t-zirconium dioxide (+0.5% uniaxial strain along [001]) was studied in PW91, where its electron band mass equals 0.78 m₀.